First-principles data

LAK on r2SCAN geometries run on amorphous indium-zinc oxide (2:1 In:Zn), H atom (neighbours In at 1.87 Å (which has 5 O), In at 1.99 Å (5 O); nearest O at 2.45 and 2.68 Å) at an O vacancy holding two H (charge 0; as two H on metals; the missing O was bonded to 4 In; nearest metals In at 1.9 Å, In at 2.1 Å, In at 2.4 Å, In at 2.6 Å and In at 3.4 Å) (remark: such values missed their lab check, which had only other elements; a learned potential made the glass) finished: quadrupole coupling C_Q of ²H = 0.059 MHz, field-gradient asymmetry η = 0.15
DFT-r2SCAN run on amorphous indium-gallium oxide (1:2 In:Ga), H atom (of a hydroxyl; nearest O at 0.985 and 1.82 Å; its O has Ga at 1.95 Å (which has 5 O), In at 2.21 Å (5 O)) at interstitial H (charge -1; as a hydroxyl; nearest metals Ga at 2.4 Å, Ga at 2.6 Å, In at 2.6 Å, Ga at 2.7 Å and In at 3.0 Å) (remark: such values missed their lab check, which had only other elements; a learned potential made the glass; metals trap two of the electrons, and in HSE06 such forms are almost never as stable as charge +1) finished: quadrupole coupling C_Q of ²H = 0.231 MHz, field-gradient asymmetry η = 0.05
DFT-r2SCAN run on amorphous In-Zn oxide (In:Zn = 1:1), H atom (neighbours Zn at 1.77 Å (which has 3 O), In at 2.00 Å (5 O); nearest O at 2.85 and 2.88 Å) at an O vacancy holding one H (charge +1; as H on metal; the missing O was bonded to 1 In and 3 Zn; nearest metals Zn at 2.0 Å, In at 2.2 Å, Zn at 2.3 Å, In at 3.0 Å and Zn at 3.1 Å) (remark: such values missed their lab check, which had only other elements; a learned potential made the glass; includes a lasting rearrangement of the glass) finished: quadrupole coupling C_Q of ²H = 0.038 MHz, field-gradient asymmetry η = 0.46
LAK on r2SCAN geometries run on amorphous 3:2:1 indium-gallium-zinc oxide, H atom (neighbours Ga at 1.66 Å (which has 3 O), Zn at 1.96 Å (4 O), In at 2.43 Å (5 O); nearest O at 2.54 and 2.58 Å) at an O vacancy holding one H (charge +1; as H on metal; the missing O was bonded to 2 In, 1 Ga and 1 Zn; nearest metals Ga at 1.9 Å, Zn at 2.1 Å, In at 2.3 Å, In at 2.7 Å and In at 3.2 Å) (remark: such values missed their lab check, which had only other elements; a learned potential made the glass) finished: quadrupole coupling C_Q of ²H = 0.062 MHz, field-gradient asymmetry η = 0.31
LAK on r2SCAN geometries run on amorphous 5:1:3 indium-gallium-zinc oxide, H atom (neighbours Zn at 1.66 Å (which has 4 O), In at 2.07 Å (5 O); nearest O at 2.56 and 2.56 Å) at an O vacancy holding one H (charge -1; as H on metal; the missing O was bonded to 3 In and 1 Zn; nearest metals In at 1.6 Å, In at 2.0 Å, Zn at 2.1 Å, In at 2.7 Å and In at 3.4 Å) (remark: such values missed their lab check, which had only other elements; a learned potential made the glass; it may ionize in a larger cell; metals trap two of the electrons, and in HSE06 such forms are almost never as stable as charge +1) finished: quadrupole coupling C_Q of ²H = 0.060 MHz, field-gradient asymmetry η = 0.13
LAK on r2SCAN geometries run on amorphous indium-gallium oxide (2:1 In:Ga), H atom (neighbours In at 1.91 Å (which has 6 O), In at 2.14 Å (5 O), In at 2.40 Å (5 O); nearest O at 2.41 and 2.45 Å) at an O vacancy holding one H (charge +1; as H on metal; the missing O was bonded to 4 In; nearest metals In at 2.0 Å, In at 2.3 Å, In at 2.4 Å, In at 2.5 Å and In at 3.3 Å) (remark: such values missed their lab check, which had only other elements; a learned potential made the glass; includes a lasting rearrangement of the glass) finished: quadrupole coupling C_Q of ²H = 0.032 MHz, field-gradient asymmetry η = 0.85
HSE06 on r2SCAN geometries run on amorphous 2:1:2 indium-gallium-zinc oxide, H atom (of a hydroxyl; nearest O at 1.008 and 1.64 Å; its O has In at 2.10 Å (which has 5 O), In at 2.20 Å (6 O)) at interstitial H (charge +1; as a hydroxyl; nearest metals Zn at 2.5 Å, In at 2.6 Å, In at 2.7 Å, Zn at 2.9 Å and In at 3.1 Å) (remark: such values missed their lab check, which had only other elements; a learned potential made the glass) finished: quadrupole coupling C_Q of ²H = 0.175 MHz, field-gradient asymmetry η = 0.11
LAK on r2SCAN geometries run on amorphous gallium-zinc oxide (1:2 Ga:Zn), H atom (neighbours Zn at 1.55 Å (which has 3 O); nearest O at 2.56 and 2.77 Å) at interstitial H (charge -1; as H on metal; nearest metals Zn at 1.6 Å, Ga at 2.9 Å, Zn at 3.0 Å, Zn at 3.2 Å and Ga at 3.4 Å) (remark: such values missed their lab check, which had only other elements; a learned potential made the glass; usually not the lowest form at this charge) finished: quadrupole coupling C_Q of ²H = 0.074 MHz, field-gradient asymmetry η = 0.01